First-principles data

r2SCAN + T-matrix and Boltzmann transport gives a H atom occupying a C lattice site (HC) in 3C-CSi (charge +1, H relaxed off the site, like an interstitial beside a vacancy, no free-carrier scattering, 1e20 defects/cm³) (remark: this method missed its lab check on dopants that give free carriers; the defect's scattering is probably a little low; may not be converged in the phonon mesh) a phonon thermal conductivity k_ph at 300 K for a Casimir length of 20 nm of 28.2 W/(m K), a phonon thermal conductivity k_ph at 300 K for a Casimir length of 100 nm of 56.1 W/(m K) and a phonon thermal conductivity k_ph at 300 K for a Casimir length of 1000 nm of 84.5 W/(m K).

r2SCAN ΔSCF gives a Ti atom (bonded to 4 N at 2.00 to 2.12 Å and 1 O at 2.17 Å; 2.3 Å from the defect's centre; in the electrode's outer plane) at an N vacancy (in the electrode's outer plane) in a stack of TiN(001)–amorphous HfO₂–TiN(001) junction (remark: atoms' shifts narrowly missed their lab check; one small model of the interface; the stack has a lower, rebuilt form) a Ti 2p binding energy shift with respect to the same atom without the defect of -0.24 eV.

RPBE//rev-vdW-DF2 predicts that SiBr(CH3)3 adsorbed on W(110) (remark: the same calculation in rev-vdW-DF2 missed its lab check) has a binding energy to the surface (negative if bound) of 0.10 eV and a ΔE_form (ref. CH₄(g), SiH₄(g), HBr(g), H₂(g)) of 0.20 eV.

B2GP-PLYP-D3(BJ)//ωB97X-D3(BJ) gives the gas-phase dissociative ionization e⁻ + IrCp(CO)(CNMe) → Ir(CO)(CNMe) + Cp⁺ + 2 e⁻ (CNMe: methyl isocyanide) (remark: not checked against measurements) a reaction threshold energy from thermochemistry at 0 K of 12.29 eV.

r2SCAN meta-GGA predicts that the Cu-Al compound CuAl₂ (I4/mcm) (remark: not checked against measurements) has a bulk ballistic conductance per unit area along [110] at 300 K of 0.875 ×10¹⁵ S/m².

r2SCAN meta-GGA gives an In atom (bonded to 5 O; to 6 O without the defect; 2.56 Å from the defect) at an O vacancy (charge 0; the missing O was bonded to 2 In, 1 Ga and 1 Zn; nearest metals Zn at 1.5 Å, In at 1.9 Å, Ga at 2.5 Å, In at 2.6 Å and Zn at 3.1 Å) in amorphous In-Ga-Zn oxide (In:Ga:Zn = 2:1:2) (remark: not checked against measurements; a learned potential made the glass; with the core hole its sign may differ) an initial-state chemical shift of the In 1s binding energy from its mean in the defect-free film of -0.03 eV and an initial-state In 1s core-level shift (CLS) from the same atom's binding energy in the pristine structure of 0.25 eV.

TASK predicts that rhenium carbide (Re₂C) (P6₃/mmc) (remark: not checked against measurements) has a specific Sharvin conductance, (0001) plane of 0.905 ×10¹⁵ S/m², a specific Sharvin conductance, (10-10) plane of 0.502 ×10¹⁵ S/m², a specific Sharvin conductance, (11-20) plane of 0.499 ×10¹⁵ S/m², a specific Sharvin conductance, (10-11) plane of 0.563 ×10¹⁵ S/m² and a ballistic conductance per area, mean over all planes of 0.682 ×10¹⁵ S/m².

r2SCAN+rVV10 predicts that AlN (wurtzite), Ca content 8.33% and Si content 8.33% of cation sites ((0001) film at +1% biaxial strain, one quasi-random Al40Ca4Si4N48 cell) (remark: not checked against measurements) has a cell parameter a of 3.172 Å and a cell length c of 5.000 Å.

r2SCAN+rVV10 gives wurtzite AlN with Be on 16.7% of the cation sites and Hf on 16.7% of the cation sites (stress-free, one quasi-random Al32Be8Hf8N48 cell) a ρ of 4.941 g/cc, an effective polar optical phonon frequency in the plane normal to c of 573 cm^-1 and an effective polar phonon frequency (∥ c) of 454 cm^-1.

ωB97X-D3(BJ) predicts that gaseous As(vinyl)3 (name: trivinylarsine) has a Hirshfeld atomic charge of As of 0.19 e and a Hirshfeld charge on each vinyl ligand of -0.06 e.

transition-state theory on HSE06-D3(BJ)//r2SCAN+rVV10 predicts that the reaction [C5H8O2]H* + RuO4 → [C5H8O2]ORuO2(OH)* at a full inhibitor layer of pivalic acid (bound by tBuCOOH + NH2* → C5H9O2* + NH3; 3.4 per nm²), less one molecule per cell, on amorphous Si₃N₄ with 4.3 NH₂ and 4.3 NH per 100 Å² of surface (1.16 nm² cell, gas at 10 Pa) (remark: not checked against measurements; an unconfirmed saddle; its edge-sharing tetrahedra may be unusually reactive; one patch of a glass that a learned potential made; the slab has a lower form; with estimated vibrations) has a lg(r_net / s⁻¹) per site, competing pathways excluded, T = 150 °C of -5.0, a lg(r_net / s⁻¹) per site, competing pathways excluded, T = 250 °C of -4.0 and a lg(r_net / s⁻¹) per site, competing pathways excluded, T = 350 °C of -3.3.

harmonic transition-state theory on rev-vdW-DF2 gives the reaction Ru(C2H5)Cp(CO)2* + O* → Ru(cyclo[CCHCHCHCH])(C2H5)(CO)2* + OH* on Ru(10-11) (remark: this method missed its lab check on barriers; a lower minimum lies just before the saddle) a log10 of the forward rate constant in s⁻¹ at 200 °C, per site at unit coverages of 7.4, a log10 of the forward rate constant in s⁻¹ at 300 °C, per site at unit coverages of 8.4 and a log10 of the forward rate constant in s⁻¹ at 400 °C, per site at unit coverages of 9.1.